Simulation summary

InGaZnO4 in P2/m, #10, Ag-for-Ga substitution (Ag_Ga), ordered cation arrangement, net magnetization 1 μB (q = -1), 0 μB (q = -2)
functional: HSE06
remark: such barriers missed their lab check, and real ones can be far lower
electron capture barrier E_b (classical, CCD, initial charge state q = -1): 0.16 eV
electron capture barrier from Marcus theory (initial charge state -1): 0.16 eV
ΔE_b for h⁺ capture (Marcus), initial charge state -2: 0.47 eV

monoclinic HfO2 in P2_1/c, #14, H in an interstitial position adjacent to H in an interstitial position (H_i–H_i), spin magnetic moments of 1 and 0 μB in charge states +1 and 0, respectively, metastable in charge state 0
functional: HISS
remark: one charge is never the lowest (negative U); a lower electronic state was found; such barriers missed their lab check, and real ones can be far lower
electron capture barrier E_b (classical, CCD, initial charge state q = +1): 0.05 eV
electron capture barrier from Marcus theory (initial charge state +1): 0.06 eV